DFT results

aqueous [Co(C6H5O)(H2O)5]⁺, octahedral, quartet, ligand bound by 1 phenolic O; ligand, in any protonation state: phenolate; ωB97M-V/SMD//B3LYP-D4 with no outer waters; Wiberg bond order from Co to the ligand's phenolic O: 0.29; lowest Co–O(H2O) WBI: 0.14; maximum cobalt–water bond order (Wiberg): 0.15